Benchmark for Ba4Cu3Si20 (Pm-3n)

Debye temperature
- calculated, r2SCAN: 408 K
- lab: 300 K (type-I clathrate, electrical resistivity)